DFT results

## LaPt$_3$Sb in I4mm, neutral interstitial Sb ($\mathrm{Sb_{i}}$), 25-atom cell
HISS results
N(E) within ~0.4 eV of E$_F$: 0.334 states/eV per atom

## (001)-oriented EuHfS$_3$ surface in Pnma, 12.9 Å film
HSE06 results
magnetic moment: 1.40 μB/atom

## MnPdCo5Ni in Amm2
PBEsol+DMFT results
largest lasting magnetic moment of any d shell in the paramagnetic regime: 3.338 Bohr magnetons
largest instantaneous d-electron local moment: 3.557 Bohr magnetons

## (110)-oriented MgAgCuIn surface in F$\bar{4}$3m, 6.9 Å film
TM results
remark: doubtful
N(E) within ~0.2 eV of E$_F$: 0.346 states/eV per atom

## LiBeAs in P63mc, neutral As vacancy, 72-atom cell, from the pure elements
PET-OMat-S (machine-learned potential) results
E$_{form}$: 3.51 eV

## Cs$_2$HgF$_5$ in P4/mmm, In replacing Hg (InHg), 1 in 4
HSE06 results
N(E) within ~0.4 eV of E$_F$: 0.270 states/eV per atom

## (100)-oriented Ag$_3$AsS$_4$ surface in Pmn2$_1$, 3.9 Å film
r²SCAN+D3(BJ)-ATM results
surface energy: 0.55 J/m²

## Ti$_3$V$_2$N$_4$ in C2/m
r²SCAN+D3(BJ)-ATM results
N(E) within ~0.2 eV of E$_F$: 0.272 states/eV per atom